DFT results

GGA-PBEsol predicts that NaAg4Br5 (I4/mmm) (-0.8% biaxial strain in the (001) plane) has an energy relative to the unstrained structure of 0.701 meV atom⁻¹ and an average in-plane stress (tensile positive) of -0.610 GPa.
SCAN+rVV10 gives rhombohedral graphite (carbon) (+2% uniaxial strain along [11-20]) an energy relative to the unstrained structure of 11.13 meV atom⁻¹ and a uniaxial stress (+ tensile, − compressive) of 20.53 GPa.
LDA+SOC predicts that cubic ordered Ba₀.₂₅Sr₀.₇₅O (No. 221) (-1% biaxial strain in the (001) plane) has an energy relative to the unstrained structure of 2.378 meV atom⁻¹ and an average in-plane stress (tensile positive) of -2.260 GPa.
GGA-PBEsol gives trigonal ordered Mg₀.₅Cd₀.₅S₀.₅Te₀.₅ (No. 156) (+0.5% uniaxial strain along [0001]) an energy relative to the unstrained structure of 0.113 meV atom⁻¹ and a uniaxial stress (+ tensile, − compressive) of 0.277 GPa.
HSE gives orthorhombic intermetallic MoPt₃ (No. 59) (+1.6% biaxial strain in the (100) plane) an energy relative to the unstrained structure of 12.09 meV atom⁻¹ and an average in-plane stress (tensile positive) of 7.675 GPa.
GGA-PBEsol gives tetragonal SiS2 (I-42d) (+1.6% biaxial strain in the (100) plane, other dimensions held) an energy relative to the unstrained structure of 2.546 meV atom⁻¹ and an average in-plane stress (tensile positive) of 1.140 GPa.
PET-OMat-S (machine-learned potential) gives orthorhombic Al₃NPAs (No. 44) (-3% biaxial strain in the (001) plane) an energy relative to the unstrained structure of 13.78 meV atom⁻¹ and an average in-plane stress (tensile positive) of -4.121 GPa.
PET-MAD-S 1.6 (machine-learned potential) predicts that monoclinic ordered Cs₀.₄Li₀.₆At (No. 12) (+3.6% biaxial strain in the (100) plane, other dimensions held) (remark: doubtful: it relaxed to a cell whose proportions differ from the given one's by over 8%) has an energy relative to the unstrained structure of 6.639 meV atom⁻¹ and an average in-plane stress (tensile positive) of 0.617 GPa.
LDA predicts that monoclinic CuAgB₂S₂Se₂ (No. 5) (-1.6% biaxial strain in the (010) plane) has an energy relative to the unstrained structure of 3.493 meV atom⁻¹ and an average in-plane stress (tensile positive) of -2.264 GPa.
r²SCAN predicts that ZnO (zinc oxide) (+1.6% biaxial strain in the (11-20) plane, other dimensions held) has an energy relative to the unstrained structure of 5.993 meV atom⁻¹ and an average in-plane stress (tensile positive) of 4.865 GPa.
GGA-PBEsol predicts that orthorhombic ordered In₀.₅Al₀.₅N (No. 26) (-1.6% biaxial strain in the (010) plane) has an energy relative to the unstrained structure of 6.341 meV atom⁻¹ and an average in-plane stress (tensile positive) of -4.962 GPa.
PET-OMat-S+D3(BJ) (machine-learned potential) gives InAl4N5 (R-3m) (+0.8% biaxial strain in the (0001) plane) an energy relative to the unstrained structure of 2.428 meV atom⁻¹ and an average in-plane stress (tensile positive) of 5.029 GPa.
r2SCAN+SOC predicts that tetragonal ordered Cd₀.₂Hg₀.₄Zn₀.₄Se (No. 119) (+2% biaxial strain in the (001) plane) has an energy relative to the unstrained structure of 3.337 meV atom⁻¹ and an average in-plane stress (tensile positive) of 0.998 GPa.
GGA-PBEsol predicts that Ag2Al2STeSe2 (C2) (-1% biaxial strain in the (001) plane) has an energy relative to the unstrained structure of 1.121 meV atom⁻¹ and an average in-plane stress (tensile positive) of -0.735 GPa.
GGA-PBEsol gives tetragonal strontium carbide (+2.4% biaxial strain in the (110) plane) an energy relative to the unstrained structure of 7.927 meV atom⁻¹ and an average in-plane stress (tensile positive) of 3.238 GPa.
LDA gives B2NP (P3m1) (+3% biaxial strain in the (10-10) plane) an energy relative to the unstrained structure of 27.42 meV atom⁻¹ and an average in-plane stress (tensile positive) of 16.56 GPa.
GGA-PBEsol gives tetragonal TaP (tantalum phosphide) (No. 109) (-1.6% uniaxial strain along [110]) an energy relative to the unstrained structure of 5.368 meV atom⁻¹ and a uniaxial stress (+ tensile, − compressive) of -6.982 GPa.
PET-MAD-S 1.6 (machine-learned potential) predicts that orthorhombic intermetallic NbPt₂ (No. 71) (-0.8% biaxial strain in the (001) plane) has an energy relative to the unstrained structure of 2.281 meV atom⁻¹ and an average in-plane stress (tensile positive) of -2.938 GPa.
GGA-PBEsol gives trigonal Al₃PAs₂ (No. 156) (+2% uniaxial strain along [1-100], other dimensions held) an energy relative to the unstrained structure of 3.722 meV atom⁻¹ and a uniaxial stress (+ tensile, − compressive) of 2.706 GPa.
r²SCAN predicts that orthorhombic barium disilicide (No. 62) (+0.8% biaxial strain in the (010) plane) has an energy relative to the unstrained structure of 0.721 meV atom⁻¹ and an average in-plane stress (tensile positive) of 0.479 GPa.
PET-OMat-S (machine-learned potential) predicts that tetragonal ordered Ba₀.₇₅Ca₀.₂₅Se (No. 123) (-4.5% uniaxial strain along [110]) has an energy relative to the unstrained structure of 21.49 meV atom⁻¹ and a uniaxial stress (+ tensile, − compressive) of -4.779 GPa.
BEEF-vdW gives tetragonal Sr₂AlNbO₆ (strontium aluminum niobate) (No. 87) (-2.4% uniaxial strain along [110]) (remark: doubtful) an energy relative to the unstrained structure of 5.429 meV atom⁻¹ and a uniaxial stress (+ tensile, − compressive) of -5.988 GPa.
r²SCAN gives orthorhombic Cu₂CdGeS₂Se₂ (No. 42) (-3.6% biaxial strain in the (001) plane, other dimensions held) (remark: doubtful: two programs disagree under PBEsol) an energy relative to the unstrained structure of 29.70 meV atom⁻¹.
r²SCAN predicts that tetragonal BaLaS₂F (No. 129) (+1% biaxial strain in the (100) plane, other dimensions held) has an energy relative to the unstrained structure of 1.973 meV atom⁻¹ and an average in-plane stress (tensile positive) of 1.191 GPa.
GGA-PBEsol gives Bi4O7 (P-1) (-1.5% biaxial strain in the (100) plane) an energy relative to the unstrained structure of 4.039 meV atom⁻¹ and an average in-plane stress (tensile positive) of -2.881 GPa.
GGA-PBEsol predicts that tetragonal intermetallic VRhZn (No. 129) (-3% biaxial strain in the (001) plane) has an energy relative to the unstrained structure of 18.94 meV atom⁻¹ and an average in-plane stress (tensile positive) of -7.541 GPa.
GFN1-xTB (tight binding) gives cubic W (tungsten) (No. 223) (-1.2% biaxial strain in the (110) plane) an energy relative to the unstrained structure of 6.219 meV atom⁻¹ and an average in-plane stress (tensile positive) of -4.759 GPa.
PET-OMat-S (machine-learned potential) predicts that tetragonal ordered CdS₀.₂Te₀.₈ (No. 82) (+1.12% shear strain between [001] and [110]) has an energy relative to the unstrained structure of 0.260 meV atom⁻¹ and a shearing stress of 0.219 GPa.
r²SCAN predicts that Si2N2O (Cmc21) (+1.12% shear strain between [001] and [100]) has an energy relative to the unstrained structure of 0.296 meV atom⁻¹ and a shearing stress of 0.715 GPa.
r²SCAN gives tetragonal LuSc₃S₄F₄ (No. 107) (+2.25% biaxial strain in the (110) plane) an energy relative to the unstrained structure of 8.010 meV atom⁻¹ and an average in-plane stress (tensile positive) of 3.740 GPa.
BEEF-vdW gives trigonal Ga₄In₂PSb₅ (No. 156) (+2.4% biaxial strain in the (11-20) plane) an energy relative to the unstrained structure of 9.240 meV atom⁻¹ and an average in-plane stress (tensile positive) of 1.898 GPa.
PET-OMat-S (machine-learned potential) gives InGa3AlSb5 (R3m) (-1% biaxial strain in the (0001) plane) an energy relative to the unstrained structure of 1.865 meV atom⁻¹ and an average in-plane stress (tensile positive) of -0.979 GPa.